Computed values

[DFT (r2SCAN)] orthorhombic AlNd2Ni2 [Immm, No. 71]: mean Bader charge (Nd) = 1.21 e, mean Bader charge (Ni) = -1.35 e, mean Bader charge (Al) = 0.28 e
[DFT (r2SCAN)] triclinic Mn2S4Y [P-1, No. 2]: mean Bader charge (Y) = 2.03 e, mean Bader charge (Mn) = 1.31 e, mean Bader charge (S) = -1.16 e
[r²SCAN+rVV10] Pb2SeI2 [R-3m]: mean Bader charge (Pb) = 0.97 e, mean Bader charge (Se) = -0.98 e, mean Bader charge (I) = -0.48 e
[r²SCAN+U] triclinic Co2Li5MnO8 [P1, No. 1]: mean Bader charge (Li) = 0.90 e, mean Bader charge (Co) = 1.57 e, mean Bader charge (Mn) = 1.98 e, mean Bader charge (O) = -1.20 e
[DFT (r2SCAN)] monoclinic Al4Lu2O15Sr6 [C2, No. 5]: mean Bader charge (Sr) = 1.61 e, mean Bader charge (Lu) = 2.18 e, mean Bader charge (Al) = 2.54 e, mean Bader charge (O) = -1.61 e
[DFT (r2SCAN)] orthorhombic Si6Sr [Cmcm, No. 63]: mean Bader charge (Sr) = 1.40 e, mean Bader charge (Si) = -0.23 e
[DFT (r2SCAN)] orthorhombic BaBeN4Th2 [Cmcm, No. 63]: mean Bader charge (Ba) = 1.40 e, mean Bader charge (Be) = 1.68 e, mean Bader charge (Th) = 2.38 e, mean Bader charge (N) = -1.96 e
[r²SCAN+rVV10] triclinic C21H14IN [P-1, No. 2]: mean Bader charge (C) = 0.01 e, mean Bader charge (H) = 0.07 e, mean Bader charge (N) = -1.29 e, mean Bader charge (I) = 0.13 e
[DFT (r2SCAN)] tetragonal Al5Sc2Zr [I4/mmm, No. 139]: mean Bader charge (Sc) = 1.18 e, mean Bader charge (Zr) = 0.88 e, mean Bader charge (Al) = -0.65 e
[r²SCAN+rVV10] tetragonal Cl2TeTl4 [I-42d, No. 122]: mean Bader charge (Tl) = 0.56 e, mean Bader charge (Te) = -0.78 e, mean Bader charge (Cl) = -0.73 e
[DFT (r2SCAN)] rhombohedral Cs2F12NaRh3 [R-3m, No. 166]: mean Bader charge (Cs) = 0.95 e, mean Bader charge (Na) = 0.90 e, mean Bader charge (Rh) = 1.69 e, mean Bader charge (F) = -0.66 e
[DFT (r2SCAN)] CaAu3Al3 [P21/m]: mean Bader charge (Ca) = 1.45 e, mean Bader charge (Au) = -2.22 e, mean Bader charge (Al) = 1.73 e
[DFT (r2SCAN)] tetragonal As2Ni7Sn [I4/mmm, No. 139]: mean Bader charge (Ni) = 0.01 e, mean Bader charge (Sn) = 0.51 e, mean Bader charge (As) = -0.28 e
[r²SCAN+rVV10] monoclinic C9H14Cl2OTi [P21, No. 4]: mean Bader charge (Ti) = 1.94 e, mean Bader charge (H) = 0.06 e, mean Bader charge (C) = -0.04 e, mean Bader charge (O) = -1.14 e, mean Bader charge (Cl) = -0.63 e
[r²SCAN+U] trigonal Ba3Fe2O9Sn [P-3m1, No. 164]: mean Bader charge (Ba) = 1.58 e, mean Bader charge (Fe) = 1.95 e, mean Bader charge (Sn) = 2.53 e, mean Bader charge (O) = -1.24 e
[r²SCAN+U] Sr2MnPdO6 [R-3m]: mean Bader charge (Sr) = 1.66 e, mean Bader charge (Mn) = 1.98 e, mean Bader charge (Pd) = 1.46 e, mean Bader charge (O) = -1.13 e
[DFT (r2SCAN)] tetragonal Ag5Ga3 [P-4m2, No. 115]: mean Bader charge (Ag) = -0.11 e, mean Bader charge (Ga) = 0.19 e
[r²SCAN+rVV10] monoclinic Sn(SO4)2·2H2O [P21/c, No. 14]: mean Bader charge (Sn) = 2.72 e, mean Bader charge (H) = 0.68 e, mean Bader charge (S) = 4.08 e, mean Bader charge (O) = -1.36 e
[DFT (r2SCAN)] monoclinic rubidium tetratitanate [C2/m, No. 12]: mean Bader charge (Rb) = 0.87 e, mean Bader charge (Ti) = 2.30 e, mean Bader charge (O) = -1.22 e
[DFT (r2SCAN)] double perovskite CaMoO6Sr2: mean Bader charge (Sr) = 1.63 e, mean Bader charge (Ca) = 1.57 e, mean Bader charge (Mo) = 2.89 e, mean Bader charge (O) = -1.29 e
[DFT (r2SCAN)] tetragonal Pd2Ti2Zn [P4/mbm, No. 127]: mean Bader charge (Ti) = 1.45 e, mean Bader charge (Pd) = -1.38 e, mean Bader charge (Zn) = -0.13 e
[DFT (r2SCAN)] orthorhombic Al5NiRh6 [Cmmm, No. 65]: mean Bader charge (Ni) = 0.23 e, mean Bader charge (Rh) = -1.77 e, mean Bader charge (Al) = 2.08 e
[DFT (r2SCAN)] orthorhombic Eu3LaSi4 [Pmm2, No. 25]: mean Bader charge (La) = 1.25 e, mean Bader charge (Eu) = 1.16 e, mean Bader charge (Si) = -1.18 e
[DFT (r2SCAN)] KLiP2O6 [P21/c]: mean Bader charge (K) = 0.91 e, mean Bader charge (Li) = 0.91 e, mean Bader charge (P) = 3.85 e, mean Bader charge (O) = -1.59 e